Relaxed structures from a DFT study of interstitial In near the interface of amorphous SiO2 on amorphous InGaZnO4 (model 2)

They can include metastable forms and reference structures, such as a clean host or a free molecule. Learned potentials proposed many of the starting structures, and made any amorphous part.

A periodic cell (Ga20In21O150Si35Zn20, charge +3), relaxed in r2SCAN:
246
Lattice="11 0 0 0 11 0 0 0 26.7144" pbc="T T T"
In 8.401 5.801 0.037
O 3.57 9.053 0.123
Zn 9.021 1.178 0.184
O 7.008 1.476 0.152
Zn 10.789 3.522 0.502
O 7.243 3.972 0.505
O 6.704 6.91 0.724
Zn 5.863 0.162 0.836
O 6.761 9.482 0.86
Ga 2.56 10.488 1.034
O 9.718 10.559 0.959
Zn 2.688 7.579 1.127
O 9.726 7.845 1.22
Zn 2.453 2.494 1.625
O 4.22 0.108 1.722
O 3.894 6.254 1.658
O 9.615 2.472 1.829
O 1.487 9.106 1.771
O 1.099 4.056 1.911
O 9.08 5.366 2.045
O 1.61 0.823 2.069
In 8.468 9.24 2.206
Zn 10.698 6.624 2.26
Zn 10.569 0.679 2.377
In 7.87 3.487 2.515
In 5.667 6.712 2.54
O 3.616 3.294 2.862
In 2.81 5.163 3.07
O 1.369 6.762 3.193
O 6.621 2.058 3.348
O 7.399 7.707 3.399
Ga 4.571 10.34 3.389
In 10.943 3.496 3.53
O 8.956 10.803 3.532
O 6.727 5.117 3.595
Ga 1.708 8.627 3.581
O 3.617 8.78 3.625
Ga 8.435 6.041 3.746
O 6.35 10.251 3.757
Zn 4.839 2.427 4.015
Zn 1.919 0.807 4.082
O 0.203 1.629 4.235
Ga 7.398 0.699 4.33
O 9.155 4.124 4.339
O 9.914 6.944 4.326
O 3.808 0.665 4.444
O 4.421 6.28 4.373
O 0.939 10.045 4.535
O 1.589 4.472 4.915
Zn 10.1 0.191 5.117
Zn 6.862 8.742 5.062
Ga 5.715 5.204 5.282
In 0.483 6.282 5.419
Ga 3.785 7.763 5.399
O 1.892 7.923 5.51
O 8.577 1.364 5.624
O 4.55 3.687 5.601
O 4.998 9.09 6.007
Ga 2.767 3.62 6.145
O 6.69 6.83 6.08
O 6.064 1.082 6.242
O 8.11 9.682 6.224
In 8.946 3.267 6.328
O 6.994 4.295 6.372
Ga 1.102 9.552 6.375
In 4.215 0.167 6.478
O 2.487 1.81 6.504
O 0.004 0.022 6.861
O 9.491 5.269 6.964
O 4.073 6.691 6.989
Zn 6.037 2.804 7.19
Ga 7.774 5.874 7.244
Zn 7.713 0.444 7.253
O 2.639 9.919 7.344
Ga 0.887 1.486 7.449
O 10.779 2.932 7.408
O 1.152 6.063 7.39
O 10.762 8.523 7.35
Zn 5.627 7.806 7.454
Ga 8.949 8.934 7.621
O 2.759 4.129 7.958
Zn 10.997 4.648 8.102
O 7.944 2.254 8.18
Ga 3.013 5.963 8.24
O 8.334 7.397 8.417
Ga 0.482 7.408 8.543
O 4.465 0.576 8.619
Zn 3.291 2.446 8.876
O 8.286 10.153 8.917
O 5.319 3.16 8.977
O 7.165 5.297 8.97
In 3.641 9.691 9.115
O 1.601 1.418 9.164
O 5.391 8.56 9.158
O 2.121 7.292 9.409
O 10.6 6.149 9.598
O 4.207 5.883 9.825
Ga 8.677 5.998 9.829
Ga 8.56 2.601 9.85
Ga 5.67 4.735 9.862
In 5.488 1.4 10.249
O 9.949 1.472 10.29
In 7.022 8.976 10.323
Zn 9.652 10.579 10.264
Ga 0.676 1.982 10.618
O 9.091 4.244 10.56
O 10.863 9.067 10.683
O 3.727 2.321 10.88
In 1.245 6.04 11.003
O 1.139 3.794 11.1
O 3.279 10.086 11.058
O 7.309 2.043 11.177
O 8.065 7.124 11.187
O 5.912 10.633 11.334
Ga 3.942 6.868 11.411
O 6.025 4.821 11.696
O 8.442 9.789 11.736
Ga 2.895 3.521 11.848
In 1.417 9.855 11.791
O 2.321 7.673 12.072
O 5.322 7.862 12.128
O 0.989 0.993 12.157
Zn 10.003 4.439 12.217
O 3.177 5.338 12.26
In 9.645 8.139 12.296
O 10.813 6.256 12.524
Zn 6.916 3.392 12.636
In 7.407 0.374 12.68
In 6.853 6.386 12.846
In 4.467 9.764 12.754
O 8.219 4.652 13.546
O 2.72 3.205 13.623
O 0.308 8.808 13.611
O 6.166 1.993 13.684
Zn 1.211 7.017 13.678
O 2.493 10.178 13.746
O 10.389 3.395 13.833
O 9.029 0.72 13.856
O 8.358 7.471 13.903
In 0.966 1.994 13.981
O 5.751 10.571 14.165
In 3.506 4.965 14.382
O 5.346 6.09 14.406
Si 1.21 9.748 14.629
Si 9.184 4.03 14.759
Si 5.64 1.043 14.901
O 0.228 0 14.992
O 2.191 6.433 15.231
Si 9.557 10.984 15.161
O 8.968 9.503 15.334
O 4.136 1.382 15.372
Si 8.25 8.075 15.418
O 8.246 3.021 15.566
O 4.102 8.119 15.612
Si 5.376 7.114 15.709
O 6.658 8.058 15.729
O 1.633 2.369 15.834
O 9.857 5.043 15.829
O 1.573 8.903 15.937
O 6.635 1.098 16.181
Si 3.16 2.332 16.248
O 3.918 3.89 16.224
Si 2.638 7.716 16.204
O 9.263 0.791 16.516
Si 8.021 1.816 16.626
O 8.933 7.267 16.609
O 5.181 6.108 16.951
Si 9.404 5.837 17.192
Si 4.69 4.667 17.51
O 3.183 1.921 17.783
O 2.72 7.469 17.759
O 8.202 5.051 17.92
O 5.934 3.794 17.969
O 8.046 2.389 18.119
O 10.575 6.118 18.248
O 0.741 0.757 18.438
Si 7.434 3.8 18.606
O 3.626 4.856 18.671
Si 1.988 1.755 18.864
O 1.369 3.189 19.275
Si 2.622 7.908 19.331
O 9.835 9.753 19.262
Si 10.835 0.017 19.586
O 3.039 9.444 19.557
Si 10.877 6.548 19.799
O 1.128 7.56 19.789
O 2.835 1.081 20.065
O 7.468 3.867 20.201
Si 3.807 5.405 20.205
O 3.624 6.999 20.183
O 9.917 1.117 20.364
O 9.685 7.414 20.479
O 0.181 5.167 20.596
Si 9.259 8.975 20.619
O 0.931 10.44 20.64
Si 2.526 10.591 20.6
Si 1.269 3.964 20.698
O 5.305 5.184 20.659
O 7.662 9.03 20.946
O 2.702 4.633 21.078
Si 6.523 4.447 21.389
Si 9.349 0.583 21.796
O 0.952 2.822 21.789
O 9.777 9.97 21.849
O 7.726 0.532 21.862
O 3.115 10.491 22.068
O 5.891 3.239 22.241
Si 7.186 10.009 22.183
O 7.307 5.527 22.255
O 5.592 9.882 22.254
O 9.981 1.507 22.958
Si 4.388 10.621 23.023
Si 0.412 2.24 23.18
O 4.891 1.103 23.395
O 9.593 4.988 23.369
O 8.832 7.421 23.354
Si 8.252 5.907 23.501
Si 5.318 2.632 23.599
O 7.76 9.724 23.685
O 1.347 1.188 24.008
O 3.959 3.373 24.15
O 0.44 3.463 24.226
O 0.927 6.002 24.24
Si 8.837 8.701 24.342
O 3.922 9.935 24.401
Si 10.759 4.894 24.453
O 6.471 2.834 24.736
O 3.187 7.352 24.794
O 10.264 9.258 24.786
O 7.54 5.659 24.902
Si 4.014 8.642 25.335
Si 2.034 6.358 25.36
O 5.582 8.261 25.405
Si 1.201 1.236 25.625
Si 3.461 3.517 25.674
O 8.162 8.199 25.769
O 2.728 4.942 25.89
O 10.228 4.927 26.012
O 10.793 1.809 26.199
O 2.393 2.325 26.211
O 1.511 10.764 26.228
Si 6.368 2.927 26.347
Si 6.73 8.24 26.505
O 4.756 3.179 26.642
O 1.275 7.128 26.579
In 10.969 9.049 26.691

A periodic cell (Ga20In21O150Si35Zn20, charge +3), relaxed in r2SCAN:
246
Lattice="11 0 0 0 11 0 0 0 26.7144" pbc="T T T"
O 4.717 3.112 0.008
In 8.285 5.739 0.004
In 10.935 9.153 0.048
O 1.279 6.98 0.056
O 3.495 9.161 0.073
Zn 8.961 1.201 0.237
O 6.957 1.435 0.238
Zn 10.684 3.494 0.55
O 7.197 3.944 0.584
O 6.614 6.883 0.683
Zn 5.841 0.098 0.934
O 6.793 9.456 0.894
O 9.7 10.619 1.017
Ga 2.514 10.567 1.105
Zn 2.755 7.683 1.203
O 9.83 7.907 1.322
Zn 2.349 2.612 1.667
O 3.942 6.323 1.744
Zn -0.001 6.401 1.68
O 4.197 0.075 1.815
O 9.556 2.455 1.824
O 1.504 9.168 1.832
O 1.008 4.175 1.887
O 9.133 5.424 2.005
O 1.582 0.908 2.144
In 8.519 9.271 2.257
Zn 10.527 0.776 2.466
In 7.934 3.531 2.612
In 5.75 6.712 2.585
O 3.391 3.344 3.074
O 1.332 6.783 3.075
In 2.839 5.332 3.227
O 7.475 7.729 3.4
O 6.635 2.124 3.465
Ga 4.55 10.272 3.471
O 6.851 5.17 3.629
Ga 1.615 8.551 3.65
O 8.956 10.869 3.58
In 0.158 3.619 3.686
Ga 8.66 6.161 3.716
O 3.547 8.751 3.755
O 6.353 10.248 3.779
Zn 4.794 2.416 3.962
Zn 1.924 0.795 4.183
O 0.225 1.696 4.343
O 9.292 4.174 4.329
Ga 7.379 0.715 4.428
O 3.84 0.644 4.515
O 4.479 6.261 4.457
O 0.959 10.006 4.652
O 9.826 7.026 4.791
O 1.552 4.641 5.117
Zn 6.935 8.706 5.091
Zn 10.14 0.112 5.174
Ga 5.852 5.2 5.29
Ga 3.773 7.698 5.51
O 4.642 3.684 5.628
O 1.873 7.787 5.606
O 8.667 1.387 5.698
O 5.085 8.989 6.014
Ga 2.805 3.64 6.135
In 0.292 6.389 6.066
O 8.296 9.641 6.129
O 6.192 0.975 6.222
O 6.696 6.747 6.164
In 9.149 3.293 6.267
O 7.192 4.231 6.357
In 4.338 0.014 6.504
O 2.481 1.824 6.49
Ga 1.188 9.493 6.503
Zn 6.03 2.796 6.944
O 0.053 10.972 6.965
O 9.687 5.237 7.103
O 4.037 6.658 7.148
Zn 7.894 0.381 7.251
Ga 7.899 5.832 7.254
O 2.763 9.876 7.39
Ga 0.933 1.471 7.504
Zn 5.64 7.753 7.537
O 10.964 8.358 7.481
Ga 9.158 8.848 7.502
O 10.697 2.831 7.685
O 2.666 4.08 7.921
O 1.099 6.164 8.233
O 8.367 7.399 8.312
O 7.832 2.08 8.424
Ga 2.962 5.889 8.397
Zn 0.085 4.534 8.517
O 4.576 0.569 8.586
Zn 3.434 2.329 8.666
O 5.251 3.291 8.747
O 8.521 10.13 8.769
O 7.339 5.258 9.002
O 1.775 1.421 9.188
O 5.535 8.688 9.156
Ga 0.73 7.843 9.258
In 3.669 9.69 9.3
In 6.129 1.587 9.683
Ga 5.725 4.816 9.732
O 2.654 7.737 9.678
Ga 8.864 2.81 9.798
Ga 8.808 6.256 9.834
Zn 10.022 10.556 9.926
O 3.944 5.48 9.988
O 0.699 9.633 10.013
O 9.72 4.475 10.098
In 7.237 9.087 10.225
O 10.375 7.203 10.334
O 10.033 1.484 10.418
Ga 0.829 1.904 10.659
O 4.407 1.971 11.067
O 7.588 2.46 11.141
O 6.399 10.932 11.066
O 1.292 3.589 11.212
O 7.868 7.226 11.158
Ga 3.48 6.94 11.261
O 3.615 10.201 11.387
O 5.972 4.863 11.524
O 8.877 9.837 11.513
In 3.397 3.721 11.655
Zn 10.741 4.632 11.908
In 1.541 9.925 11.888
Ga 4.845 0.446 12.016
O 5.029 7.687 12.085
In 8.129 0.716 12.214
O 1.106 0.945 12.207
In 9.629 7.971 12.334
O 2.352 8.019 12.444
O 2.81 5.575 12.474
In 6.678 6.434 12.747
Zn 6.467 3.455 12.78
O 10.57 6.21 12.944
O 6.427 1.597 13.403
O 4.53 3.532 13.399
Zn 1.309 6.648 13.403
O 0.104 9.147 13.443
In 4.01 8.912 13.457
O 10.108 3.467 13.571
O 7.812 4.769 13.613
O 5.178 10.614 13.771
O 9.393 0.739 13.854
In 0.415 1.887 13.898
O 8.054 7.71 13.855
O 2.412 10.213 14.034
In 3.696 5.085 14.35
O 5.383 6.378 14.505
O 2.054 2.888 14.646
Si 8.95 4.111 14.567
Si 5.646 0.931 14.685
Si 1.037 9.693 14.666
O 2.221 6.324 15.225
O 0.262 0 15.296
O 4.299 1.526 15.329
Si 9.598 10.966 15.268
O 8.105 2.972 15.389
Si 8.083 8.161 15.41
O 8.912 9.544 15.428
O 3.943 8.207 15.639
Si 3.114 2.508 15.798
O 9.702 4.957 15.752
O 6.697 0.825 15.912
Si 5.32 7.275 15.851
O 6.522 8.329 15.907
O 1.262 8.643 15.864
O 3.827 3.985 16.233
Si 2.451 7.611 16.191
O 9.226 0.885 16.512
Si 7.9 1.796 16.473
O 8.721 7.184 16.497
O 5.059 6.224 17.041
O 2.369 1.94 17.079
Si 9.274 5.787 17.091
Si 4.564 4.741 17.514
O 2.627 7.446 17.752
O 5.798 3.857 17.945
O 8.131 4.984 17.902
O 7.777 2.332 17.974
O 10.441 6.138 18.15
O 0.42 0.736 18.331
Si 1.71 1.723 18.527
Si 7.298 3.762 18.546
O 3.51 4.838 18.694
O 1.24 3.123 19.179
Si 2.525 7.846 19.335
O 9.782 9.689 19.31
O 2.827 1.005 19.459
Si 10.701 0.014 19.595
O 2.961 9.373 19.56
Si 10.76 6.487 19.72
O 1.025 7.488 19.766
O 7.322 3.776 20.147
Si 3.692 5.346 20.24
O 3.524 6.944 20.207
O 9.764 1.078 20.392
Si 2.53 10.703 20.386
O 0.048 5.076 20.477
O 9.602 7.345 20.473
Si 1.141 3.878 20.615
O 0.935 10.616 20.587
Si 9.213 8.911 20.661
O 5.164 5.08 20.761
O 2.549 4.563 21.05
O 7.624 8.973 21.011
Si 6.451 4.357 21.391
O 0.852 2.735 21.722
Si 9.289 0.526 21.848
O 3.235 10.883 21.808
O 7.671 0.466 21.948
O 9.77 9.922 21.868
O 7.303 5.439 22.2
Si 7.133 9.941 22.245
O 5.899 3.145 22.303
O 5.539 9.816 22.278
O 9.942 1.458 22.993
Si 4.33 10.633 22.955
Si 0.374 2.208 23.164
O 9.589 4.971 23.37
O 8.789 7.371 23.353
Si 8.216 5.848 23.467
O 4.938 1.007 23.554
Si 5.336 2.559 23.676
O 7.731 9.656 23.737
O 1.315 1.178 24.021
O 3.961 3.297 24.203
O 0.44 3.461 24.18
O 3.678 9.794 24.173
O 0.909 5.99 24.358
Si 8.815 8.627 24.374
Si 10.738 4.872 24.472
O 6.465 2.806 24.826
O 10.239 9.178 24.834
O 7.472 5.584 24.85
O 3.162 7.298 24.941
Si 3.937 8.681 25.305
O 5.537 8.42 25.414
Si 2.024 6.286 25.488
Si 1.138 1.249 25.637
Si 3.449 3.45 25.718
O 8.127 8.1 25.789
O 2.737 4.874 25.953
O 10.165 4.896 26.022
O 10.724 1.832 26.174
O 2.346 2.3 26.251
O 1.437 10.795 26.287
Si 6.333 2.879 26.436
Si 6.689 8.247 26.512

A periodic cell (Ga20In21O150Si35Zn20, charge +3), relaxed in r2SCAN:
246
Lattice="11 0 0 0 11 0 0 0 26.7144" pbc="T T T"
In 8.363 5.788 0.029
In 10.979 9.087 0.064
Zn 9.044 1.23 0.228
O 7.008 1.481 0.221
O 3.515 9.076 0.15
Zn 10.791 3.584 0.552
O 7.263 3.963 0.555
O 6.662 6.89 0.734
Zn 5.875 0.14 0.864
O 6.784 9.47 0.912
O 9.724 10.62 1.012
Ga 2.555 10.527 1.104
Zn 2.665 7.569 1.212
O 9.764 7.933 1.361
Zn 2.436 2.56 1.665
O 3.956 6.259 1.717
O 4.245 0.091 1.779
O 9.669 2.497 1.865
O 1.13 4.12 1.932
O 1.482 9.189 1.852
O 9.118 5.41 2.051
O 1.635 0.882 2.173
Zn 10.754 6.64 2.308
In 8.482 9.321 2.28
Zn 10.602 0.742 2.434
In 7.956 3.5 2.571
In 5.73 6.697 2.593
O 1.5 6.845 3.013
O 3.469 3.28 3.093
In 2.852 5.248 3.179
O 7.474 7.7 3.449
Ga 4.63 10.29 3.425
O 6.702 2.102 3.476
In 0.113 3.571 3.629
O 6.827 5.122 3.639
O 9.014 10.892 3.599
Ga 1.711 8.61 3.653
O 3.626 8.77 3.744
Ga 8.553 6.082 3.777
O 6.429 10.246 3.77
Zn 4.877 2.401 3.982
Zn 1.984 0.83 4.201
O 9.272 4.138 4.346
O 0.274 1.701 4.398
O 4.489 6.237 4.446
O 3.91 0.633 4.499
Ga 7.444 0.715 4.467
O 10.066 6.862 4.464
O 1.031 10.026 4.674
O 1.578 4.632 5.106
Zn 6.956 8.713 5.105
Zn 10.195 0.132 5.182
Ga 5.85 5.177 5.311
Ga 3.81 7.691 5.472
O 1.902 7.78 5.599
O 4.683 3.663 5.65
O 8.716 1.387 5.764
O 5.126 8.973 6.008
Ga 2.83 3.612 6.104
In 0.336 6.363 6.05
O 8.358 9.602 6.124
O 6.244 0.939 6.227
O 6.725 6.717 6.159
In 9.236 3.307 6.289
O 7.256 4.216 6.372
O 2.508 1.803 6.463
Ga 1.223 9.491 6.512
In 4.374 10.988 6.47
Zn 6.127 2.76 6.962
O 0.074 10.959 6.98
O 9.741 5.297 7.093
O 4.079 6.66 7.103
Zn 7.941 0.37 7.294
Ga 7.912 5.808 7.271
O 2.801 9.868 7.38
Ga 0.959 1.466 7.484
Zn 5.669 7.753 7.534
O 0.002 8.342 7.494
Ga 9.197 8.85 7.535
O 10.777 2.878 7.695
O 2.702 4.059 7.91
Ga 3.016 5.86 8.302
O 1.19 6.203 8.339
O 8.364 7.396 8.301
O 7.8 2.038 8.505
O 4.588 0.554 8.556
Zn 3.474 2.31 8.67
O 5.33 3.296 8.687
Zn 0.219 4.511 8.679
O 8.537 10.106 8.784
O 7.308 5.288 9.025
O 1.799 1.367 9.166
O 5.497 8.676 9.155
Ga 0.765 7.9 9.306
In 3.704 9.792 9.311
Ga 5.739 4.764 9.747
In 6.074 1.524 9.752
Ga 8.802 6.27 9.817
O 2.691 7.976 9.809
Ga 8.827 2.785 9.852
O 4.014 5.647 9.907
Zn 9.974 10.579 9.998
O 9.611 4.487 10.113
O 0.664 9.679 10.101
In 7.194 9.07 10.235
O 10.379 7.204 10.318
O 10.056 1.507 10.368
Ga 0.812 1.985 10.558
O 4.212 2.285 10.71
O 1.137 3.814 10.725
O 6.386 10.876 10.995
O 7.836 7.184 11.142
O 7.59 2.376 11.244
In 3.193 4.073 11.2
Ga 3.568 7.176 11.315
O 8.852 9.787 11.541
O 5.78 4.749 11.61
Zn 10.704 4.734 11.832
O 3.663 10.736 11.791
In 1.579 10.089 11.923
O 5.125 7.872 12.107
O 1.166 1.172 12.182
In 7.857 0.505 12.301
In 9.626 7.961 12.31
Ga 4.09 1.474 12.358
O 2.848 5.736 12.398
O 2.508 8.249 12.533
Zn 6.742 3.418 12.665
In 6.602 6.433 12.719
O 10.673 6.276 12.921
O 3.481 3.107 13.059
O 5.869 1.697 13.352
Zn 1.384 6.85 13.362
O 0.105 9.21 13.358
In 4.156 9.315 13.441
O 10.196 3.586 13.509
O 7.868 4.789 13.499
O 9.241 0.797 13.829
O 8.075 7.58 13.812
In 0.294 1.87 13.91
O 2.317 10.385 14.131
In 3.443 4.807 14.244
O 5.232 6.016 14.388
O 5.626 10.38 14.374
Si 9.033 4.222 14.497
Si 0.968 9.714 14.656
Si 5.532 0.913 14.818
O 1.701 2.785 15.059
O 4.018 1.36 15.187
O 2.136 6.186 15.18
O 8.572 9.627 15.235
Si 9.409 10.967 15.234
O 8.257 3.021 15.274
Si 8.007 8.121 15.331
O 0.059 10.921 15.314
O 3.89 8.052 15.468
O 9.654 5.115 15.706
Si 5.188 7.028 15.671
O 1.215 8.541 15.722
O 6.455 7.979 15.79
Si 2.965 2.34 15.927
O 6.498 1.345 16.024
Si 2.413 7.518 16.081
O 3.816 3.798 16.159
O 9.028 0.842 16.506
Si 7.916 2.002 16.473
O 8.873 7.406 16.472
O 4.89 6.087 16.934
Si 9.239 5.944 17.056
O 2.571 1.767 17.337
Si 4.508 4.604 17.453
O 2.555 7.453 17.656
O 7.958 5.267 17.787
O 8.016 2.635 17.935
O 5.807 3.818 17.907
O 10.383 6.12 18.173
O 0.426 0.671 18.4
Si 7.309 3.967 18.505
Si 1.706 1.654 18.685
O 3.478 4.69 18.656
O 1.191 3.091 19.202
Si 2.483 7.824 19.246
O 9.695 9.661 19.349
O 2.919 9.345 19.531
Si 10.665 10.944 19.642
O 2.744 0.987 19.729
Si 10.726 6.476 19.736
O 0.997 7.468 19.727
O 7.359 3.983 20.105
O 3.5 6.891 20.058
Si 3.661 5.3 20.172
O 9.771 1.042 20.442
O 0.017 5.065 20.488
O 9.579 7.324 20.515
Si 2.461 10.582 20.487
Si 1.107 3.868 20.628
O 0.865 10.456 20.63
O 5.13 5.096 20.728
Si 9.162 8.881 20.715
O 2.523 4.558 21.026
O 7.578 8.944 21.082
Si 6.449 4.453 21.376
O 0.827 2.728 21.739
Si 9.279 0.503 21.897
O 9.726 9.89 21.921
O 3.133 10.652 21.929
O 7.659 0.459 21.987
O 7.252 5.536 22.234
O 5.945 3.204 22.268
Si 7.113 9.94 22.307
O 5.522 9.823 22.357
O 9.947 1.429 23.038
Si 4.306 10.64 23.02
Si 0.369 2.207 23.189
O 4.864 1.097 23.438
O 9.562 4.989 23.362
O 8.802 7.401 23.392
Si 8.204 5.886 23.495
Si 5.337 2.619 23.629
O 7.717 9.674 23.801
O 1.343 1.205 24.04
O 3.994 3.395 24.184
O 0.421 3.477 24.177
O 0.909 6.011 24.278
Si 10.735 4.899 24.445
Si 8.825 8.655 24.414
O 3.759 9.917 24.353
O 6.475 2.797 24.786
O 3.19 7.347 24.839
O 7.488 5.611 24.891
O 10.243 9.221 24.868
Si 2.017 6.373 25.401
O 5.558 8.381 25.45
Si 3.964 8.68 25.36
Si 1.203 1.278 25.66
Si 3.477 3.543 25.703
O 8.153 8.11 25.831
O 2.723 4.955 25.918
O 10.194 4.923 26.004
O 10.801 1.877 26.217
O 2.41 2.353 26.244
O 1.499 10.821 26.3
Si 6.374 2.924 26.397
Si 6.708 8.241 26.547
O 1.27 7.146 26.622
O 4.764 3.209 26.694

A periodic cell (Ga20In21O150Si35Zn20, charge +3), relaxed in r2SCAN:
246
Lattice="11 0 0 0 11 0 0 0 26.7144" pbc="T T T"
In 8.344 5.828 0.001
In 10.967 9.092 0.008
O 3.487 9.123 0.093
Zn 8.999 1.234 0.225
O 6.969 1.509 0.246
Zn 10.738 3.582 0.533
O 7.202 4.014 0.549
O 6.623 6.93 0.69
Zn 5.827 0.165 0.881
O 6.762 9.508 0.871
O 9.714 10.621 0.989
Ga 2.521 10.554 1.091
Zn 2.638 7.611 1.158
O 9.727 7.902 1.265
Zn 2.399 2.571 1.665
O 3.896 6.28 1.65
O 4.198 0.113 1.792
O 9.588 2.512 1.839
O 1.438 9.197 1.791
O 1.064 4.127 1.923
O 9.052 5.429 2.031
O 1.614 0.895 2.178
Zn 10.704 6.622 2.249
In 8.472 9.291 2.202
Zn 10.586 0.757 2.401
In 7.874 3.532 2.54
In 5.668 6.716 2.533
O 1.432 6.863 2.977
O 3.445 3.32 3.059
In 2.784 5.268 3.114
O 6.604 2.133 3.442
O 7.402 7.749 3.4
Ga 4.524 10.357 3.467
O 8.933 10.863 3.544
In 0.012 3.605 3.611
O 6.745 5.154 3.622
Ga 1.619 8.638 3.594
Ga 8.457 6.119 3.741
O 3.534 8.819 3.705
O 6.319 10.293 3.817
Zn 4.79 2.427 4.05
Ga 7.41 0.73 4.32
Zn 1.901 0.915 4.255
O 0.121 1.701 4.293
O 9.165 4.174 4.324
O 4.412 6.286 4.362
O 9.977 6.909 4.392
O 3.829 0.673 4.57
O 0.887 10.07 4.565
Zn 10.064 0.192 5.137
O 1.472 4.67 5.052
Zn 6.861 8.748 5.078
Ga 5.725 5.227 5.288
Ga 3.711 7.742 5.391
O 1.798 7.845 5.54
O 8.529 1.411 5.695
O 4.563 3.713 5.664
In 0.221 6.342 5.939
O 4.997 9.033 6.006
Ga 2.717 3.701 6.119
O 6.66 6.786 6.072
O 8.162 9.687 6.194
O 2.239 1.921 6.296
In 8.998 3.347 6.25
O 7.05 4.254 6.423
Ga 1.058 9.532 6.367
O 6.044 1.055 6.468
In 4.292 0.022 6.582
O 10.93 0.012 6.921
O 4.013 6.646 6.948
Zn 5.894 2.87 7.134
O 9.537 5.314 7.05
Zn 7.784 0.417 7.279
Ga 7.755 5.88 7.271
O 2.582 10.031 7.272
Ga 0.764 1.579 7.355
O 10.842 8.404 7.36
Zn 5.557 7.77 7.456
O 10.544 2.906 7.639
Ga 9.063 8.944 7.568
O 2.74 4.176 7.915
O 0.961 6.103 7.986
Ga 2.873 6.053 8.206
O 8.306 7.451 8.306
O 7.703 1.927 8.603
Zn 10.88 4.563 8.622
O 4.277 0.722 8.766
O 8.495 10.147 8.905
Zn 3.37 2.64 8.979
O 5.304 3.217 9.011
O 7.073 5.471 8.989
Ga 0.571 7.749 9.006
O 1.608 1.449 9.089
O 5.507 8.487 9.175
O 2.46 7.701 9.316
In 2.581 10.527 9.265
In 5.995 1.353 9.837
O 4.088 5.885 9.816
Ga 8.655 6.279 9.804
Ga 5.658 4.791 9.903
Ga 8.686 2.677 9.975
O 0.678 9.638 9.991
Zn 9.969 10.65 10.141
O 9.238 4.462 10.166
O 10.354 7.147 10.247
Ga 4.202 7.821 10.323
In 7.167 9.051 10.299
O 10.109 1.593 10.512
O 0.747 4.142 10.473
Ga 0.86 2.27 10.578
O 3.234 3.085 10.913
O 3.444 9.595 10.936
In 2.541 5.109 11.12
O 7.881 7.21 11.209
O 7.405 2.239 11.296
O 6.138 10.736 11.259
O 8.803 9.829 11.612
O 5.909 4.857 11.687
In 1.648 8.776 11.678
Zn 10.311 4.675 11.847
O 5.292 7.933 11.893
O 2.331 6.922 12.143
O 1.439 1.611 12.208
In 9.549 7.951 12.386
In 7.792 0.492 12.5
Ga 2.936 2.717 12.744
In 4.654 9.748 12.716
In 6.662 6.447 12.798
Zn 6.415 3.351 12.875
O 10.436 6.186 12.964
O 2.132 4.463 13.1
O 0.248 8.972 13.246
O 4.52 3.261 13.515
O 2.595 9.89 13.517
O 10.087 3.505 13.571
O 7.761 4.73 13.721
Zn 1.135 6.16 13.715
O 9.449 0.654 13.82
O 6.538 1.575 13.764
In 0.279 1.863 13.897
O 8.052 7.677 13.915
O 5.799 10.229 14.309
In 3.774 4.985 14.37
O 5.302 6.403 14.426
Si 1.268 9.598 14.382
O 2.236 2.279 14.612
Si 8.956 4.118 14.631
Si 5.895 0.704 14.985
O 0.432 10.872 15.036
Si 9.756 10.879 15.227
O 2.303 6.229 15.292
O 8.957 9.527 15.405
O 4.446 1.176 15.546
O 8.261 2.928 15.483
Si 8.143 8.119 15.473
O 1.429 8.631 15.643
O 9.773 4.966 15.776
Si 3.269 2.21 15.869
Si 5.325 7.203 15.864
O 4.021 8.152 15.898
O 6.631 8.099 16.062
O 6.922 0.798 16.244
O 3.928 3.74 16.183
Si 2.526 7.582 16.196
O 9.527 0.878 16.453
O 8.975 7.239 16.514
Si 8.173 1.77 16.597
O 5.119 5.983 16.922
O 2.39 1.855 17.133
Si 9.361 5.802 17.131
Si 4.679 4.521 17.46
O 2.37 7.412 17.764
O 5.944 3.662 17.904
O 8.13 5.058 17.874
O 8.16 2.394 18.073
O 10.5 6.069 18.238
O 0.442 0.638 18.361
Si 1.71 1.648 18.57
Si 7.437 3.76 18.556
O 3.609 4.638 18.626
O 1.21 3.059 19.177
Si 2.476 7.786 19.341
O 9.771 9.621 19.341
O 2.82 0.945 19.515
O 2.952 9.3 19.602
Si 10.707 10.934 19.625
Si 10.768 6.431 19.816
O 1.031 7.427 19.941
O 3.56 6.842 20.047
Si 3.73 5.252 20.138
O 7.413 3.827 20.156
O 9.783 1.025 20.399
Si 2.518 10.63 20.425
O 9.575 7.287 20.52
Si 1.153 3.82 20.614
O 0.042 5.005 20.551
O 0.925 10.531 20.625
O 5.199 5.044 20.692
Si 9.191 8.857 20.697
O 2.58 4.507 20.974
O 7.599 8.945 21.034
Si 6.484 4.38 21.375
O 0.897 2.674 21.723
O 3.203 10.842 21.849
O 7.668 0.457 21.929
Si 9.289 0.495 21.855
O 9.747 9.884 21.895
O 7.265 5.492 22.214
Si 7.112 9.944 22.246
O 5.93 3.164 22.283
O 5.519 9.833 22.296
O 9.947 1.431 22.994
Si 4.321 10.661 22.98
Si 0.376 2.19 23.163
O 9.555 4.984 23.346
O 8.787 7.399 23.359
O 4.922 1.058 23.526
Si 8.199 5.881 23.472
Si 5.334 2.604 23.653
O 7.705 9.681 23.744
O 1.325 1.19 24.038
O 0.41 3.466 24.146
O 3.969 3.361 24.181
O 0.899 6 24.25
O 3.691 9.876 24.24
Si 10.727 4.888 24.425
Si 8.805 8.664 24.368
O 6.467 2.835 24.804
O 3.184 7.333 24.828
O 10.223 9.229 24.822
O 7.477 5.629 24.869
Si 3.929 8.697 25.306
Si 2.001 6.367 25.375
O 5.53 8.435 25.401
Si 1.164 1.286 25.651
Si 3.442 3.533 25.694
O 8.118 8.142 25.787
O 2.694 4.947 25.899
O 10.175 4.926 25.982
O 10.757 1.88 26.203
O 2.367 2.356 26.243
O 1.458 10.832 26.292
Si 6.335 2.948 26.408
Si 6.675 8.28 26.5
O 1.244 7.152 26.582
O 4.721 3.204 26.694
